Simulation summary

| Crystal | Symmetry | System | Method | net spin magnetisation per cell [μ_B] | Highest spin magnetic moment among all atomic sites [μ_B] |
|---|---|---|---|---|---|
| orthorhombic UBaSi2O8 | Cmcm | substitutional Sb impurity at the Si site (SbSi), substitution level 1/4 | r2SCAN | 1 | 0.186 |